Computed values

compound; symmetry; system; theory; remark; result
Ag5Hg4P8Cl5; C2/m; v_P× (next to 1 Ag, 2 Hg and 1 P), supercell of 44 atoms; HSE06; doubtful: a missing or small moment may come from starting with too little spin, or none; "calculated widest gap near the Fermi level 0.703 eV; calculated gap between filled and empty levels 0.000 eV"
CaScNi2Al4; Amm2; -; PBEsol; -; bulk modulus 90 GPa